DFT results

When the PtSnSr(100) surface (Pnma, #62) is calculated with r2SCAN meta-GGA, the work function φ is 2.39 eV.
When the (11-20) surface of Pd2HfGa (P63/mmc) is calculated with r2SCAN meta-GGA, the work function φ is 4.50 eV.
We ran DFT (PBEsol) on the B20 cobalt monosilicide(201) surface (P2₁3, #198) (spin polarization neglected) and found that its work function φ is 4.93 eV. Measurements on CoSi (P213) find a work function of 4.87 eV (polycrystal).
When the (10-10) surface of Ti2AlN (P63/mmc) is calculated with r2SCAN meta-GGA, the work function φ is 3.95 eV.
When the (100) surface of LaCuAl3 (I4mm) is calculated with r2SCAN meta-GGA, the work function φ is 3.91 eV.
We ran r2SCAN meta-GGA on the half-Heusler CoNbSb(210) surface and found that its work function φ is 4.13 eV.
When the FeIn₃Rh₆(201̄) surface (P2₁/m, #11) is calculated with r2SCAN meta-GGA, the work function φ is 4.50 eV.
When the MoPRh(210) surface (Pnma, #62) is calculated with r2SCAN meta-GGA, the work function φ is 4.63 eV.
When the (110) surface of Ta2CrRe (Fm-3m) (no spin) is calculated with r2SCAN meta-GGA, the work function φ is 4.71 eV.
We ran r2SCAN meta-GGA on the (021) surface of Ca2Cu3Ge5 (Ibam) and found that its work function φ is 4.03 eV.
We ran r2SCAN meta-GGA on the AuPt₇(110) surface (Fm3̄m, #225) and found that its work function φ is 5.35 eV.
We ran r2SCAN+rVV10 on the OsTe₂Th₃(101̄) surface (C2/m, #12) and found that its work function φ is 3.34 eV.
When the InLi(331) surface (Fd3̄m, #227) is calculated with DFT (PBEsol), the work function φ is 3.76 eV.
When the CuPSiZr(102) surface (P4/nmm, #129) is calculated with r2SCAN meta-GGA, the work function φ is 4.16 eV.
We ran r2SCAN meta-GGA on the Ga₂ZnZr(111) surface (P4/mmm, #123) and found that its work function φ is 4.45 eV.
When the Bi₆In₂Sr₅(120) surface (Pbam, #55) is calculated with r2SCAN+rVV10, the work function φ is 3.52 eV.
When the Ir₄Ni₃Ta(112) surface (I4/mmm, #139) is calculated with r2SCAN meta-GGA, the work function φ is 4.82 eV.
When the Lu₅Pt₃(0001) surface (P6₃/mcm, #193) is calculated with r2SCAN meta-GGA, the work function φ is 3.05 eV.
We ran r2SCAN+rVV10 on the N₂Zr₅(110) surface (C2/c, #15) and found that its work function φ is 3.52 eV.
We ran r2SCAN meta-GGA on the Hf₃Ni₇(011̄) surface (P1̄, #2) (spin polarization neglected) and found that its work function φ is 4.31 eV.
We ran RPBE on the thallium antimonide(601̄) surface (C2/m, #12) and found that its work function φ is 3.13 eV.
We ran r2SCAN meta-GGA on the PdRh₃(101) surface (P4/mmm, #123) and found that its work function φ is 4.82 eV.
When the LuNiRu(103) surface (Imma, #74) (spin polarization neglected) is calculated with r2SCAN meta-GGA, the work function φ is 3.71 eV.
We ran r2SCAN meta-GGA on the (111) surface of Ta4CoBe (P4/mcc) (no spin) and found that its work function φ is 4.25 eV.